Ga4SeTe3 (Pm, no. 6) (sheared by +1.5% between the [100] and [010] axes) was studied in HSE06+D3(BJ), where its lowest q = 0 optical phonon frequency ν_opt (minus sign if imaginary) equals 50.10 cm⁻¹. Within GGA-PBEsol, Al3P2Sb (I-4m2, no. 119) is found to have a lowest q = 0 optical phonon frequency ν_opt (minus sign if imaginary) of 77.52 cm⁻¹, an orientation-averaged phonon thermal conductivity at 300 K of 25.43 W m-1 K-1, a lattice thermal conductivity perpendicular to the c axis at 300 K of 30.65 W m-1 K-1 and a directionally averaged lattice thermal conductivity at 300 K without isotope scattering of 25.73 W m-1 K-1. Within rVV10, ZrSnTe4 (P3m1) is found to have a lowest q = 0 optical phonon frequency ν_opt (minus sign if imaginary) of 15.10 cm⁻¹. Within r²SCAN, chalcopyrite CdGeP2 (I-42d) is found to have a lowest q = 0 optical phonon frequency ν_opt (minus sign if imaginary) of 64.75 cm⁻¹. YHf2N3 (P-3m1) (+1% uniaxial strain along [0001]) was studied in r²SCAN, where its lowest q = 0 optical phonon frequency ν_opt (minus sign if imaginary) equals 98.67 cm⁻¹. BaCuAlSi2 (I-4m2) was studied in SevenNet-l3i5 (machine-learned potential), where its lowest q = 0 optical phonon frequency ν_opt (minus sign if imaginary) equals 59.88 cm⁻¹. AlInSi2S6 (Cm) (+2.4% uniaxial strain along [100]) was studied in rVV10, where its lowest q = 0 optical phonon frequency ν_opt (minus sign if imaginary) equals 59.54 cm⁻¹. H (Pa-3) (at 2 GPa) was studied in PBEsol+D3, where its lowest q = 0 optical phonon frequency ν_opt (minus sign if imaginary) equals 153.9 cm⁻¹. A15 Cr3Pt (Pm-3n, no. 223) (under an applied pressure of 3 GPa) was studied in HSE06 (remark: doubtful: the run may have ended in a false, metastable or unconverged electronic or spin state), where its lowest q = 0 optical phonon frequency ν_opt (minus sign if imaginary) equals -383.3 cm⁻¹. ScTaO4 (scandium tantalum oxide) (I41/amd, no. 141) was studied in GGA-PBEsol, where its lowest q = 0 optical phonon frequency ν_opt (minus sign if imaginary) equals -75.56 cm⁻¹. Within PET-OMat-S (machine-learned potential), In3GaAlN5 (R3m) (+3% biaxial strain in the (10-10) plane) is found to have a lowest q = 0 optical phonon frequency ν_opt (minus sign if imaginary) of 60.12 cm⁻¹. MgPt (P4/mmm) was studied in PET-OMat-S (machine-learned potential), where its lowest q = 0 optical phonon frequency ν_opt (minus sign if imaginary) equals 227.7 cm⁻¹.